{"formula": "Pt2K3O4", "sg": "Cmcm", "xc": "r2SCAN", "shear modulus G [GPa]": 17.9, "E-modulus [GPa]": 47.3, "Poisson's ratio": 0.32, "mass per unit volume [g/cm^3]": 5.86, "bulk modulus −V(∂P/∂V) [GPa]": 43.4, "A^U": 1.4}
{"formula": "VMn2Te4", "sg": "C2/m", "xc": "r2SCAN", "shear modulus G [GPa]": 25.1, "E-modulus [GPa]": 65.2, "Poisson's ratio": 0.30, "mass per unit volume [g/cm^3]": 6.25, "bulk modulus −V(∂P/∂V) [GPa]": 53.3, "A^U": 0.21}